First-principles data

Within TASK on r2SCAN geometries, InP:Cd (F-43m, N_Cd = 3.1×10²⁰ cm⁻³, 1.56% of In sites) (periodic array of neutral dopants, at the undoped r2SCAN+rVV10 lattice, no spin-orbit coupling) (remark: not checked against measurements) is found to have a Fermi level below the valence band edge (undoped host with as many holes in rigid bands) of 0.116 eV and a density of states at the Fermi level (undoped host with as many holes in rigid bands) of 4e+21 per eV per cm³.
Within LAK on r2SCAN geometries, an O atom (bonded to 2 In and 1 Ga; 2.95 Å from the defect) at an O vacancy (charge 0; the missing O was bonded to 2 In and 1 Ga; nearest metals Ga at 1.5 Å, In at 1.7 Å, In at 2.7 Å, Ga at 3.1 Å and Ga at 3.2 Å) in amorphous indium-gallium oxide (1:1 In:Ga) (remark: such values missed their lab check; a learned potential made the glass) is found to have a quadrupole coupling C_Q of ¹⁷O of 4.96 MHz.
The band of the O-H stretch of hydrogen-bonded OH bonded to Si (the higher in wavenumber of 2 such; one mode per cell) at the reacting site after the step O-SiH3* + H2O → O-SiH2(OH)* + H2 (earlier: SiH3(NiPr2) binds at O-H and loses NiPr2 as HNiPr2) on SiO2(101) (α-cristobalite, 4.9 single silanols/nm²) (1.6 nm² cell) was studied in rev-vdW-DF2 (remark: such values missed their lab check in r2SCAN+rVV10; the product may have lower forms), where its harmonic wavenumber equals 3478 cm-1.
(0001)-oriented wurtzite AlN between shorted (110)-oriented rhodium electrodes (8 cation planes thick, fcc Rh strained to fit the film, abrupt single-domain model) was studied in TASK on r2SCAN+rVV10 geometries (remark: the same calculation in r2SCAN+rVV10 missed its lab check; includes any change in the interface's bonding), where its change in the electron barrier on polarization switching (pointing away from the electrode minus toward it) equals 1.12 eV.
A C atom (bonded to 1 C at 1.65 Å and 3 Si at 1.92 to 1.93 Å; bonded to the added C; 6.3 Å into the 4H-SiC from the interface at the Si face (0001) of 4H-SiC) at C on Si's site (charge 0; 5.8 Å into the 4H-SiC from the interface at the Si face (0001) of 4H-SiC) in a stack of nitrided SiO2 on the polar faces of 4H-SiC was studied in HSE06 ΔSCF (remark: atoms' shifts narrowly missed their lab check; one small model of the interface), where its core-level C 1s binding-energy shift (relative to the mean line inside the 4H-SiC without the defect) equals 0.67 eV.
the dissociation step Ti(CH2)Cl3(a) → TiCl3(a) + CH2(a) on the Si-terminated C49-TiSi2(021) slab (bulk cell with a < c < b) was studied in optB88-vdW//rev-vdW-DF2 (remark: the same calculation in rev-vdW-DF2 missed its lab check), where its activation barrier from the adsorbed reactant equals 0.40 eV.
a +2 charged peroxide defect (self-trapped holes) in melt-quenched amorphous InGaZnO4 (270 K/ps) (on atoms within a few Å of an O site at the top of the valence band, originally bonded to Zn at 1.94 Å, Zn at 1.99 Å, Zn at 2.00 Å, In at 2.22 Å) was studied in r2SCAN meta-GGA (remark: a learned potential made the glass; not checked against measurements, and a related check on crystals missed; a single hole may be bound too weakly; one site in one model; includes a lasting rearrangement of the glass; the holes would rather be in the valence band), where its effective correlation energy U equals -0.21 eV.
Within r2SCAN+rVV10 on r2SCAN geometries, interstitial Mo in amorphous In2O3 (Fermi level at mid-gap) (remark: not checked against measurements; a learned potential made the glass; the cell was lower at charge +5, which isn't counted) is found to have a most stable charge state of 6 e.
Within RPBE//rev-vdW-DF2, CH3CCHCCH2_ad → CH2CCHCCH2_ad + H_ad on PtSi (011) (Si-terminated, axes b < a < c) (remark: not checked against measurements) is found to have a reaction energy (each species adsorbed separately) of 0.81 eV.
The reaction Mo(CO)3* → Mo(CO)3(g) at the added Mo atom (originally bonded to 4 Mo) on adatom-bearing Mo(110) (1.75 nm² cell) was studied in r2SCAN+rVV10 (remark: not checked against measurements; a state may be metastable; a structure isn't fully relaxed), where its desorption energy of the etch product equals 6.90 eV.
Within r2SCAN meta-GGA, the N(P)-O(P) associate in zinc blende indium monophosphide (space group F-43m) (charge 0, Cs symmetry, local vibrational mode: the highest of 6) is found to have a share of the mode's kinetic energy (on the defect's N) of 0.94 and an angle of the motion from a ⟨111⟩ direction (for the defect's N) of 24 degrees.
Within harmonic transition-state theory on RPBE//rev-vdW-DF2, the reaction CH2CO* → CH2C* + O* on Co(0001) is found to have a log10 of the forward rate constant in s⁻¹ (200 °C) of 3.3, a log10 of the forward rate constant in s⁻¹ (300 °C) of 5.0, a log10 of the forward rate constant in s⁻¹ (400 °C) of 6.2, a log10 of the backward rate constant in s⁻¹ (300 °C, per site at unit coverages) of -0.3 and a log10 of the reaction probability per collision from the gas (300 °C) of -9.5.